Computed values

r²SCAN+rVV10 predicts that a lone Nb ad-atom on Ag(100) has a distance to the nearest Ag atom (at its lowest site) of 2.79 Å, a height above the clean surface's outermost atom (at its lowest site) of 1.83 Å, a Bader charge (at its lowest site) of 0.61 e and a magnitude of its Hirshfeld spin moment (at its lowest site) of 3.30 μB.